Calculated properties

## Mn3Pd7 (Cmmm)
r²SCAN results
remark: the magnetic order is undecided
net spin moment: 0.48 μB per atom